Computed values

Q: What does HSE06 ΔSCF on r²SCAN+rVV10 geometries give for a C atom (in C9H17HfN2O3; bonded to 3 H and N; one of 4 alike) of the adsorbed product of the step O-Hf(C5H5)(NMe2)2* + O3 → O-Hf(NMe2)2(C5H5O3)* (earlier: HfCp(NMe2)3 binds at O-H and loses NMe2 as HNMe2) on α-cristobalite SiO$_{2}$(101) slab with single (Q3) silanols at a coverage of 4.9 nm⁻² (surface coverage 0.61 nm⁻²) (remark: its lab check passed, but had no case like this; the product may have lower forms)?
A: The C 1s binding energy (referenced to the vacuum level of the adsorbate-free surface, calibrated to one measured line) is 291.08 eV.

Q: What does r²SCAN+rVV10 give for a full inhibitor layer of (3-aminopropyl)triethoxysilane (bound by APTES → SiC9H22NO3* + H*, opening a bond of the surface) on amorphous Si$_{3}$N$_{4}$ with surface densities of 4.3 NH$_{2}$ and 4.3 NH per nm² (1.16 nm² surface unit cell, packing density 1.7 molecules/nm²) (remark: one patch of a glass that a learned potential made; sensitive to the site; the slab has a lower form; this layer may not form)?
A: The highest occupied state of the slab referenced to the vacuum level is -4.54 eV and the LUMO energy of the slab relative to the vacuum level is -0.78 eV.

Task: estimate the HSE06 on r²SCAN geometries result for an O vacancy holding one H (charge 0; as H on metal; the missing O was bonded to 3 In and 1 Zn; nearest metals In at 2.0 Å, In at 2.1 Å, Zn at 2.4 Å, Zn at 3.2 Å and Zn at 3.2 Å) in amorphous In-Ga-Zn oxide (In:Ga:Zn = 2:1:3) (remark: not checked against measurements; a learned potential made the glass; it may ionize in a larger cell; this form is never the stable one in HSE06).
Answer: rms width of the whole ESR spectrum from In, Ga and H hyperfine coupling 342.1 mT, square root of the second central moment of the full EPR spectrum due to In, Ga and H hyperfine interactions without the nucleus contributing most 17.4 mT and fractional spin participation ratio in a supercell of approximately 160 atoms 0.050

Task: estimate the scalar-relativistic PBE0 result for an isolated pair of neutral Na and Si atoms (lowest electronic state found, relative to the separate atoms) (remark: not checked against measurements).
Answer: interatomic potential at 0.8 Å 94.63 eV, interatomic potential at 0.9 Å 58.73 eV, interatomic potential at 1 Å 38.16 eV, interatomic potential at 1.1 Å 25.91 eV, interatomic potential at 1.2 Å 18.27 eV and interatomic potential at 1.3 Å 13.23 eV

Q: What does ωB97X-D3(BJ) give for gaseous SiMe3(OtBu)⁺ (doublet, cation of: (tert-butoxy)trimethylsilane)?
A: The highest Hirshfeld spin population on one methyl ligand is 0.63 and the Hirshfeld-integrated spin density ρ$_{s}$ on the tert-butoxide group is 0.14.

Task: estimate the transition-state theory on optB88-vdW//r²SCAN+rVV10 result for the reaction O-[C4H12NSi]* + Ti(NMe2)4 → O-Ti(NMe2)3* + [C4H12NSi]NMe2* (Ti(NMe2)4 = tetrakis(dimethylamido)titanium) at a full inhibitor layer of bis(dimethylamino)dimethylsilane (bound by SiMe2(NMe2)2 + H* → SiC4H12N* + C2H7N; 2.0 per nm²), less one molecule per cell, on a-TiO$_{2}$ with an OH site density of 4.1 sites/nm² (1.46 nm² surface unit cell, gas-phase pressure of 10 Pa) (remark: not checked against measurements; from a constrained structure, not a true saddle; one patch of a glass that a learned potential made; the true top may be higher; with estimated vibrations).
Answer: log10 of the surface reaction rate constant relative to the adsorbed state, k in s⁻¹, T = 250 °C -5.6

Task: estimate the DFT-r2SCAN result for a Ga atom (bonded to 5 O and 1 H; to 5 O without the defect; 1.86 Å from the defect) at interstitial H (charge -1; as H on metal; nearest metals Zn at 1.7 Å, Ga at 1.9 Å, In at 3.0 Å, In at 3.3 Å and Zn at 3.4 Å) in amorphous InGaZnO$_{4}$ (a-InGaZnO$_{4}$) (remark: not checked against measurements; a learned potential made the glass; usually not the lowest form at this charge; without the cell's charged background, about 0.2 eV higher per unit of positive charge; with the core hole its sign may differ).
Answer: initial-state Ga 1s core-level shift (CLS) from the mean Ga binding energy in the defect-free film 0.16 eV and change in the atom's initial-state Ga 1s binding energy on introducing the defect -0.16 eV

Q: What does LAK on r²SCAN geometries give for an O atom (bonded to 2 Ga and 1 Zn; 3.96 Å from the defect) at an O vacancy (charge 0; the missing O was bonded to 2 In and 1 Ga; nearest metals In at 2.2 Å, In at 2.3 Å, Ga at 2.9 Å, In at 3.0 Å and Zn at 3.4 Å) in amorphous In-Ga-Zn oxide (In:Ga:Zn = 2:3:1) (remark: such values missed their lab check; a learned potential made the glass; it may ionize in a larger cell)?
A: The ¹⁷O quadrupole coupling constant (C_Q) is 5.86 MHz.

Task: estimate the rev-vdW-DF2//r²SCAN+rVV10 result for (cyclopentadienyl)trimethoxohafnium adsorbed on a full inhibitor layer of bis(dimethylamino)dimethylsilane (bound by SiMe2(NMe2)2 → SiC4H12N* + C2H6N*; 1.3 per nm²), less one molecule per cell, on bare W(110) slab (simulation cell cross-section 1.48 nm²) (remark: not checked against measurements).
Answer: E$_{ads}$ of the molecule (negative = bound) -2.27 eV

Task: estimate the RPBE on r²SCAN+rVV10 geometries result for single V adatom on a free-standing pristine 1T-PtSe$_{2}$ monolayer (remark: not checked against measurements).
Answer: through-plane migration barrier across the sheet from the deepest site 1.78 eV

Task: estimate the HSE06 on r²SCAN geometries result for interstitial Al in amorphous Y$_{2}$Si$_{2}$O$_{7}$ (charge state +1, averaged over cells) (remark: not checked against measurements; a learned potential made the glass; a lower path may be missing; charge or spin leaves the guest in some cells; an electronic state is unsure).
Answer: effective migration barrier over 10 Å, measured from the lowest site 4.47 eV

Q: What does DFT-HSE06 give for an O vacancy near the interface of m-HfO$_{2}$(001) on a-SiO$_{2}$ (at a depth of 6.2 Å in amorphous SiO$_{2}$ from interface 1, 2-fold coordinated by Si) (remark: one site in one model; includes a wider rearrangement of the stack; not converged with the cell's size; this method missed its lab check)?
A: The E$_{t}$ − E$_{V}$ (+2/0, m-HfO$_{2}$) is 3.73 eV, the depth of the (+2/0) transition level below the m-HfO$_{2}$ conduction-band edge is 1.96 eV, the (+2/0) charge transition level above the VBM of amorphous SiO$_{2}$ is 4.28 eV and the trap depth below the conduction band of amorphous SiO$_{2}$, +2/0 transition is 3.19 eV.

Task: estimate the DFT-r2SCAN result for an O atom (bonded to 2 In and 1 Ga at 1.85 to 2.15 Å) in amorphous In-Ga-Zn oxide (In:Ga:Zn = 2:2:1) (defect-free, quenched sample 6) (remark: such values missed their lab check; a learned potential made the glass).
Answer: ¹⁷O quadrupole coupling constant (C_Q) 2.84 MHz and asymmetry parameter η of the electric field gradient tensor 0.81

Q: What does r²SCAN+rVV10 give for Sc-doped anatase TiO$_{2}$ with 1 Sc on the Ti sublattice and 1 Li at interstitial sites per 8 f.u. (lowest-energy config. found, stress σ = 0, s.g. P1) (remark: not checked against measurements; functionals give different space groups)?
A: The effective coordination number of Sc is 5.9, the greatest distance of any Sc atom from its ideal site is 0.03 Å, the greatest distance of any O atom from its ideal site is 0.21 Å, the average length of the bonds to lithium is 1.958 Å, the minimum first-shell bond length R$_{min}$ of Li is 1.920 Å and the effective coordination number of Li is 4.7.

Q: What does harmonic transition-state theory on RPBE//rev-vdW-DF2 give for C2 dissociation (C2* → 2 C*) on the Si termination of TaSi$_{2}$(10-12) (remark: the surface itself rearranges; the saddle has no imaginary mode on a rigid slab)?
A: The log10 k$_{b}$ (s⁻¹ per site, unit coverages) at 300 °C is 6.8.

Task: estimate the r²SCAN+rVV10//rev-vdW-DF2 result for SiI$_{3}$OC(CH$_{3}$)(CHC(CH$_{3}$)(O))(a) → SiI$_{2}$OC(CH$_{3}$)(CHC(CH$_{3}$)(O))(a) + I(a) on NiSi$_{2}$ (111) with Si termination (remark: the same calculation in rev-vdW-DF2 missed its lab check; a lower, chelated state may have been missed).
Answer: activation barrier relative to the adsorbed reactant 0.68 eV

Q: What does DFT-r2SCAN give for a Mg$_{Ga}$ center in monoclinic Ga$_{2}$O$_{3}$ (Ga site type: 6 × O at mean 2.00 Å, spin polarization 1 μB at q = 0 and 0 μB at q = -1) (remark: this level is far from its measurements)?
A: The configuration-coordinate difference ΔQ between the q = 0 and q = -1 equilibrium geometries is 0.88 amu^½ Å and the largest single-atom relaxation between charge states 0 and -1 is 0.05 Å.

Task: estimate the PBE0-D3(BJ)//ωB97X-D3(BJ) result for the reaction MoF$_{2}$Cl(g) + e⁻ → MoFCl⁻(g) + F(g) (remark: not checked against measurements).
Answer: thermochemical threshold at 0 K 3.32 eV

Q: What does DFT-PBEsol give for Si/C co-substituted wurtzite Al$_{0.67}$Sc$_{0.33}$N (8.33% of cation sites Si, 8.33% of anion sites C) (unstressed, disorder represented by a single Al$_{28}$Sc$_{16}$Si$_{4}$C$_{4}$N$_{44}$ quasirandom cell) (remark: not checked against measurements)?
A: The a lattice parameter is 3.275 Å and the c lattice parameter is 4.931 Å.

Q: What does CCSD(T)//ωB97X-D3(BJ) give for the vapor-phase conversion of Ta(CH$_{3}$)$_{3}$Cl$_{2}$ and AlH$_{3}$ into TaH(CH$_{3}$)$_{2}$Cl$_{2}$ and AlH$_{2}$(CH$_{3}$) by exchange of ligands (remark: not checked against measurements)?
A: The enthalpy of reaction at 298 K is -3.6 kJ mol⁻¹.

Q: What does DD-RSH-CAM give for interstitial Au in 2H-WS2 in P63/mmc?
A: The shortest Au–S bond length, q = +1 is 2.20 Å.

Task: estimate the r²SCAN ΔSCF on HSE06 geometries result for an O atom (bonded to 2 Si at 1.61 to 1.64 Å with an angle of 161°; 3.1 Å from the defect's centre; 0.7 Å into the amorphous SiO2 from the interface) at a Si dangling bond (backed by three Si, a centre of the Pb family) (charge 0; spin moment 1 μB; 0.8 Å into the Si from the interface) in a stack of nitrided SiO2 on Si(110) (remark: atoms' shifts narrowly missed their lab check; one small model of the interface; the mean of any spin-split line).
Answer: oxygen 1s binding energy minus its average over the interior of the amorphous SiO$_{2}$ lacking the defect -0.90 eV

Task: estimate the optB88-vdW//r²SCAN+rVV10 result for MoO2Br2 adsorbed on bare Mo(110) slab (simulation cell cross-section 1.12 nm²) (remark: not checked against measurements; the adsorbed molecule has a nearly broken bond).
Answer: E$_{ads}$ of the molecule (negative = bound) -5.04 eV

Task: estimate the ωB97M-V/SMD//B3LYP-D4 result for Si–O bond cleavage in Si(OSiH$_{3}$)$_{3}$-OH (a cluster model of SiO$_{2}$) by aqueous F⁻ in the presence of NH$_{4}$⁺ (3 extra explicit H2O, [preassociated etchant] = 1 M, associative mechanism) (remark: this method missed its lab check).
Answer: gas-phase electronic contribution to the activation free energy at 25 °C -72.8 kJ mol⁻¹, continuum solvation component of the Gibbs free energy barrier at 25 °C 70.9 kJ mol⁻¹, zero-point correction to the Gibbs free energy barrier at 25 °C 7.8 kJ mol⁻¹, thermal enthalpy correction to ΔG‡ (excluding ZPE) at 25 °C -0.8 kJ mol⁻¹ and activation entropy term −TΔS‡ at 25 °C 59.9 kJ mol⁻¹

Task: estimate the DFT-r2SCAN result for a Zn atom (bonded to 5 O; 3.50 Å from the defect) at an O vacancy holding one H (charge +1; as H on metal; the missing O was bonded to 2 In and 1 Ga; nearest metals In at 2.0 Å, In at 2.4 Å, Ga at 2.4 Å, Ga at 3.2 Å and Zn at 3.5 Å) in amorphous In-Ga-Zn-O (In:Ga:Zn = 3:1:2) (remark: not checked against measurements; a learned potential made the glass; without the cell's charged background, about 0.2 eV higher per unit of positive charge; with the core hole its sign may differ).
Answer: initial-state Zn 1s core-level shift (CLS) from the mean Zn binding energy in the defect-free film -0.06 eV and change in the atom's initial-state Zn 1s binding energy on introducing the defect 0.05 eV

Task: estimate the PBEsol ΔSCF on r²SCAN+rVV10 geometries result for a surface Al atom (bonded to 6 Ni and 3 Al, and to 2 O of the adsorbate; 0.1 Å above the adsorbate-free surface's top heavy atom) beside reacted H2O2 (split into 2 × OH (on Al and Ni)) on NiAl(110) (clean surface) (surface coverage 1.08 nm⁻²) (remark: its lab check passed, but had no case like this; its calibration, in a metal, may not carry over; other products may be lower).
Answer: Al 2p3/2 core-electron binding energy (CEBE) from E$_{F}$ on a scale anchored to one measured line 73.56 eV

Q: What does DFT-HSE06 give for polar orthorhombic (Pca21) HfO2 with La on 3.12% of the cation sites and F on 1.56% of the anion sites (stress-free, one quasi-random Hf31LaO63F cell) (remark: not checked against measurements)?
A: The tr(ε$_{∞}$)/3 is 4.39.

Q: What does a collision-limit estimate on PBE0-D3(BJ) give for the gas-phase reaction [GaH3]2 → 2 GaH3 (remark: not checked against measurements)?
A: The upper bound on log10(k∞/s⁻¹) at 200 °C is 4.5, the upper bound on log10(k∞/s⁻¹) at 300 °C is 6.6 and the upper bound on log10(k∞/s⁻¹) at 400 °C is 8.0.

Q: What does rev-vdW-DF2 give for the reaction Ru(C6H6)(chd)(g) + 2 H2(g) → Ru(s) + C6H6(g) + 3 C2H4(g) (chd: 1,3-cyclohexadiene) (remark: this method missed its lab check, putting depositions too far uphill)?
A: The reaction energy without zero-point or thermal corrections is -0.34 eV, the ΔG at 200 °C with each gas at 1 bar is -1.34 eV, the ΔG at 300 °C with each gas at 1 bar is -1.59 eV and the ΔG at 400 °C with each gas at 1 bar is -1.83 eV.

Task: estimate the harmonic transition-state theory on rev-vdW-DF2 result for the elementary step CH$_{2}$C(CH$_{2}$)NH$_{2}$* + * → CH$_{2}$C(CH$_{2}$)NH* + H* on θ-CuAl$_{2}$(001) with Al termination (remark: this method missed its lab check on barriers).
Answer: log10 k$_{fwd}$ (s⁻¹) at 200 °C 3.8, log10 k$_{fwd}$ (s⁻¹) at 300 °C 5.3 and log10 k$_{fwd}$ (s⁻¹) at 400 °C 6.3

Task: estimate the ωB97M-V/SMD//B3LYP-D4 result for the aqueous cleavage of the Si-Ge bond of SiH2F-GeH3 (a cluster model of SiGe) by water (3 further explicit waters, in pure water, associative path) (remark: this method missed its lab check).
Answer: electronic energy change from the isolated reactants to the product complex -110.1 kJ mol⁻¹

Q: What does DFT-HSE06 give for a Mn$_{i}$ center in α-GaN (most stable configuration on the diffusion path) (remark: a rival form or path lies close; not checked against measurements)?
A: The ΔV$_{rel}$ (q = +2, E$_{F}$ = E$_{V}$) is 14.3 Å^3 and the trace of the relaxation volume tensor for q = +2, E$_{F}$ at the CBM is 26.5 Å^3.